Task: estimate the r²SCAN result for Sr2Cu [I4/mcm].
Answer: cell volume per atom 36 Å^3/atom

Task: estimate the OFR2 result for Na3YO3 [Pm-3m].
Answer: direction-averaged hole mass mh (harmonic mean) 0.718 m_e